First-principles data

According to PBE+D3(BJ), VPt2Se4Te2 [C2/m] (-1.6% uniaxial strain along [010]) has a density of states within about 0.2 eV of the Fermi level of 0.533 states/eV per atom, a spin polarisation near the Fermi level of 57.09 %, a largest spin moment on one atom of 1.508 μB, an energy relative to the unstrained cell of 1.356 meV/atom and a uniaxial stress, positive in tension of -1.286 GPa.
According to LDA, MoReS3Te [P3m1] (-1.5% (0001) biaxial strain) has a density of states within about 0.2 eV of the Fermi level of 0.294 states/eV per atom.
According to PBE, Ni2GeSi [Pmn21] (+2.4% uniaxial deformation along [001]) has a density of states within about 0.2 eV of the Fermi level of 0.307 states/eV per atom, an energy relative to the unstrained cell of 3.210 meV/atom and a uniaxial stress, positive in tension of 3.132 GPa.
According to revTPSS, cubic perovskite SrVO3 has a density of states within about 0.2 eV of the Fermi level of 0.333 states/eV per atom and a spin polarisation near the Fermi level of 19.81 %.
At the PBE level, InGa2NAs2 [P3m1] shows a density of states within about 0.2 eV of the Fermi level of 0.141 states/eV per atom.
According to LDA, HfZrNbN3 [I4mm] (+2% (110) biaxial strain) (remark: doubtful: the average over energy may be far from the value at the Fermi level itself, and can even change the other way) has a density of states within about 0.2 eV of the Fermi level of 0.330 states/eV per atom.
At the WC level, Heusler Co2MnSi [Fm-3m] (+2.25% shear strain between [110] and [001]) shows a density of states within about 0.2 eV of the Fermi level of 0.302 states/eV per atom, a mean Fermi velocity of 5.134 10⁵ m/s, a spin polarisation near the Fermi level of 98.37 % and a largest spin moment on one atom of 2.841 μB. Experimentally, unstrained Co2MnSi (Heusler, Fm-3m) has an ordered moment of 3.57 μB (for Mn).
According to r²SCAN, Ni4In [P-6m2] (at the lattice parameters of Cu4In) has a density of states within about 0.2 eV of the Fermi level of 1.439 states/eV per atom, a spin polarisation near the Fermi level of -70.05 % and a largest spin moment on one atom of 0.932 μB.
According to PBE, WMo3N4 [P-3m1] has a density of states within about 0.2 eV of the Fermi level of 0.371 states/eV per atom.
According to r²SCAN, Ba2TiVO6 [P4/mmm] has a density of states within about 0.2 eV of the Fermi level of 0.195 states/eV per atom, a spin polarisation near the Fermi level of 99.98 % and a largest spin moment on one atom of 1.027 μB.
According to r²SCAN, HfZr2Nb2N5 [R3m] (+1.6% (0001) biaxial strain) has a density of states within about 0.2 eV of the Fermi level of 0.344 states/eV per atom and a mean in-plane stress, positive in tension of 6.088 GPa.
At the WC level, Mn2FeNi [P4/mmm] (+0.5% (100) biaxial strain) (remark: doubtful) shows a density of states within about 0.2 eV of the Fermi level of 1.398 states/eV per atom and a mean Fermi velocity of 2.616 10⁵ m/s.
At the r²SCAN level, HfTaMoSi6 [P2] (+3.6% (100) biaxial strain) shows a density of states within about 0.2 eV of the Fermi level of 0.304 states/eV per atom.
According to vdW-DF-cx, MoCo2Si [Fm-3m] (at the lattice parameters of CrCo2Si) has a density of states within about 0.2 eV of the Fermi level of 1.499 states/eV per atom, a mean Fermi velocity of 1.946 10⁵ m/s, a spin polarisation near the Fermi level of -41.54 % and a largest spin moment on one atom of 0.477 μB.
At the r²SCAN level, RhCu [Pm-3m] shows a density of states within about 0.2 eV of the Fermi level of 0.758 states/eV per atom, a mean Fermi velocity of 4.456 10⁵ m/s, a spin polarisation near the Fermi level of -65.71 % and a largest spin moment on one atom of 1.010 μB.
At the PBE level, WTaAl6 [C2/m] shows a density of states within about 0.2 eV of the Fermi level of 0.406 states/eV per atom.
According to PBEsol, shandite-type Ni3Sn2S2 [R-3m] ((11-20) plane strained biaxially by +3%, remaining dimensions unchanged) has a density of states within about 0.2 eV of the Fermi level of 0.544 states/eV per atom, an energy relative to the unstrained cell of 16.23 meV/atom and a mean in-plane stress, positive in tension of 5.086 GPa.
According to LDA, PdSe [P63/mmc] has a density of states within about 0.2 eV of the Fermi level of 0.480 states/eV per atom and a mean Fermi velocity of 4.768 10⁵ m/s.
According to PBE, Pb2GeSi5 [Cmm2] (remark: doubtful) has a density of states within about 0.2 eV of the Fermi level of 0.069 states/eV per atom.
At the r²SCAN level, a two-dimensional crystal of Ca2CuO2Br2 (under an in-plane biaxial strain of +2.4%) shows a density of states within about 0.2 eV of the Fermi level of 0.135 states/eV per atom, an energy relative to the unstrained cell of 13.14 meV/atom and a mean in-plane stress, positive in tension of 3.925 N/m.
According to rev-vdW-DF2, TaRu [R-3m] has a density of states within about 0.2 eV of the Fermi level of 1.065 states/eV per atom and a mean Fermi velocity of 4.864 10⁵ m/s.
According to r²SCAN, a two-dimensional crystal of Ga2Se2Te (at the lattice parameters of Sb2Se2Te) has a density of states within about 0.2 eV of the Fermi level of 0.588 states/eV per atom.
At the r²SCAN level, Ce3Sn [Pm-3m] (at the lattice parameters of La3Sn) shows a density of states within about 0.2 eV of the Fermi level of 1.782 states/eV per atom, a mean Fermi velocity of 1.344 10⁵ m/s, a spin polarisation near the Fermi level of 63.94 % and a largest spin moment on one atom of 1.378 μB.
At the WC level, Pt3Ag5 [Pm] shows a density of states within about 0.2 eV of the Fermi level of 0.488 states/eV per atom.